Calculated properties

ordered GeSe0.5S0.5 (space group P2_1/m), Ga on the Ge site, at (0.36, 0.25, 0.88), Wyckoff 2e, for the growth condition that minimizes the defect's E_f; r2SCAN+rVV10 with HSE06 band edges; energy of defect formation with the Fermi level at the gap centre: 0.79 eV
strontium cyanate (SrC2O2N2) (space group R3c), Y on the Sr site, in equilibrium with the competing phases the host would decompose into; r2SCAN with HSE06 band edges; energy of defect formation with the Fermi level at the gap centre: 0.79 eV
In1 La1 S3 (space group Pnma), interstitial H, in the growth limit that most favours this defect; r2SCAN with HSE06 band edges; energy of defect formation with the Fermi level at the gap centre: 1.00 eV
wurtzite aluminum nitride, P on the Al site, in the growth limit that most favours this defect; r2SCAN with HSE06 band edges; energy of defect formation with the Fermi level at the gap centre: 1.20 eV
α-PbO2-type SnO2 (space group Pbcn), S on O's site, in the growth that favours it most; r2SCAN with HSE06 band edges (remark: further charges may be stable); energy of defect formation with the Fermi level at the gap centre: 1.50 eV
bismuth orthoborate (BiBO3) (space group P2_1/c), Si on the B site, in the growth limit that most favours this defect; r2SCAN with HSE06 band edges; energy of defect formation with the Fermi level at the gap centre: 1.50 eV
LaNbO4 (space group I41/a), interstitial O, in the growth that favours it most; r2SCAN with HSE06 band edges; energy of defect formation with the Fermi level at the gap centre: 1.48 eV
zinc-blende indium phosphide, N on the P site, in the growth limit that most favours this defect; r2SCAN+rVV10 with HSE06 band edges; energy of defect formation with the Fermi level at the gap centre: 1.53 eV